DFT results

We ran rev-vdW-DF2 on Ir2NbGe2 in I4/mmm and found that its density of states within about 0.2 eV of the Fermi level is 0.498 states/eV per atom. We ran hybrid DFT (HSE06) on Y6NiGe2 in P-62m (-2% equibiaxial strain in (10-10)) and found that its density of states within about 0.2 eV of the Fermi level is 1.059 states/eV per atom. We ran HSE12s on Nb3B4 in Immm (+2% equibiaxial strain in (100)) (remark: doubtful: the k-mesh, or the interpolation on it, may be too coarse) and found that its density of states within about 0.2 eV of the Fermi level is 0.269 states/eV per atom. When NbSeS in R-3m is calculated with DFT-LDA, the density of states within about 0.2 eV of the Fermi level is 0.643 states/eV per atom. When AgCu2HfSe4 in I-42m is calculated with DFT (PBEsol), the density of states within about 0.2 eV of the Fermi level is 0.828 states/eV per atom. When Y2N in P63mc is calculated with DFT (r2SCAN), the density of states within about 0.2 eV of the Fermi level is 0.819 states/eV per atom. We ran DFT-LDA on Y2Ni2Sn in Immm (with the lattice vectors of Y2Ni2Al) and found that its density of states within about 0.2 eV of the Fermi level is 0.785 states/eV per atom. When moncheite (platinum ditelluride) (+2% equibiaxial strain in (0001)) is calculated with HSE12s, the density of states within about 0.2 eV of the Fermi level is 0.324 states/eV per atom and the mean Fermi velocity is 5.391 10⁵ m/s. We ran hybrid DFT (HSE06) on MgTiCdGa in Pmmm and found that its density of states within about 0.2 eV of the Fermi level is 0.321 states/eV per atom and its mean Fermi velocity is 6.301 10⁵ m/s. When Hf5Zn4Al in P4/mmm is calculated with DFT (PBEsol) (remark: doubtful), the density of states within about 0.2 eV of the Fermi level is 0.416 states/eV per atom. When indium(II) telluride-II is calculated with r²SCAN-L, the density of states within about 0.2 eV of the Fermi level is 0.527 states/eV per atom and the mean Fermi velocity is 8.557 10⁵ m/s. We ran hybrid DFT (HSE06) on boron monoselenide in P63/mmc and found that its density of states within about 0.2 eV of the Fermi level is 0.156 states/eV per atom and its mean Fermi velocity is 12.77 10⁵ m/s. When Ti2Pd3NiGe3 in Amm2 is calculated with optB88-vdW, the density of states within about 0.2 eV of the Fermi level is 0.947 states/eV per atom. When BaNa6As in R-3m is calculated with WC, the density of states within about 0.2 eV of the Fermi level is 0.452 states/eV per atom. We ran HLE17 on TiVPd4 in C2/m and found that its density of states within about 0.2 eV of the Fermi level is 0.983 states/eV per atom. We ran r²SCAN-L on trichromium silicide in Pm-3n (+1% equibiaxial strain in (001)) and found that its density of states within about 0.2 eV of the Fermi level is 0.706 states/eV per atom, its energy relative to the unstrained cell is 3.853 meV/atom and its mean in-plane stress, positive in tension is 5.419 GPa. We ran DFT (PBEsol) on Pd3In2Sn3 in R-3m and found that its density of states within about 0.2 eV of the Fermi level is 0.363 states/eV per atom. When PdCo2Pt5Ni2 in P2/m is calculated with DFT (r2SCAN), the density of states within about 0.2 eV of the Fermi level is 0.826 states/eV per atom, the spin polarisation near the Fermi level is -51.12 % and the largest spin moment on one atom is 2.215 μB. When IrAu5 in Cmmm is calculated with BLYP, the density of states within about 0.2 eV of the Fermi level is 0.603 states/eV per atom. We ran DFT-LDA on Ba2CaRuSe6 in I4/m and found that its density of states within about 0.2 eV of the Fermi level is 0.768 states/eV per atom, its spin polarisation near the Fermi level is -16.90 % and its largest spin moment on one atom is 0.272 μB. When Zn3SiO in Imma is calculated with DFT (r2SCAN), the density of states within about 0.2 eV of the Fermi level is 0.150 states/eV per atom. When Au6In2Sn in C2/m is calculated with hybrid DFT (HSE06), the density of states within about 0.2 eV of the Fermi level is 0.255 states/eV per atom. When Ni3Ag in Pmm2 is calculated with hybrid DFT (HSE06), the density of states within about 0.2 eV of the Fermi level is 0.298 states/eV per atom, the spin polarisation near the Fermi level is -27.94 % and the largest spin moment on one atom is 0.906 μB. We ran r²SCAN+rVV10 on AgCu in R-3m (+0.75% uniaxial strain along [0001]) and found that its density of states within about 0.2 eV of the Fermi level is 0.273 states/eV per atom and its mean Fermi velocity is 12.82 10⁵ m/s. When Ga2GeN in P63/mmc (at p = 3 GPa) is calculated with BEEF-vdW, the density of states within about 0.2 eV of the Fermi level is 0.360 states/eV per atom. We ran vdW-DF-cx on VPtS3Se in Pm and found that its density of states within about 0.2 eV of the Fermi level is 0.287 states/eV per atom, its spin polarisation near the Fermi level is 69.66 % and its largest spin moment on one atom is 1.124 μB. We ran DFT (PBEsol) on Zr5TaSi4 in P4/m (+2.4% equibiaxial strain in (001)) and found that its density of states within about 0.2 eV of the Fermi level is 0.614 states/eV per atom, its energy relative to the unstrained cell is 15.73 meV/atom and its mean in-plane stress, positive in tension is 5.851 GPa. We ran DFT (r2SCAN) on La2NiAl4Ge2 in I4/mmm (+2.4% biaxial strain in the (100) plane, other dimensions held) and found that its density of states within about 0.2 eV of the Fermi level is 0.508 states/eV per atom, its energy relative to the unstrained cell is 13.55 meV/atom and its mean in-plane stress, positive in tension is 4.368 GPa. When CaLiGa3 in I-4m2 (with the lattice vectors of CaZnGa3) is calculated with DFT (r2SCAN), the density of states within about 0.2 eV of the Fermi level is 0.323 states/eV per atom, the shear modulus (Hill average) is 38.95 GPa, the Young's modulus (Hill average) is 94.99 GPa, the elastic constant C11 is 110.7 GPa, the elastic constant C12 is 17.50 GPa and the elastic constant C13 is 36.14 GPa. When Sc3Ni2Si4 in C2/m is calculated with DFT (r2SCAN), the density of states within about 0.2 eV of the Fermi level is 0.427 states/eV per atom. We ran DFT (PBEsol) on Ni5CuGa4 in P4/mmm (-2.4% equibiaxial strain in (001)) and found that its density of states within about 0.2 eV of the Fermi level is 0.473 states/eV per atom and its mean in-plane stress, positive in tension is -1.942 GPa. We ran hybrid DFT (HSE06) on VCu3 in Pmmn and found that its density of states within about 0.2 eV of the Fermi level is 0.298 states/eV per atom and its energy relative to the P4/mmm structure is 154.1 meV/atom.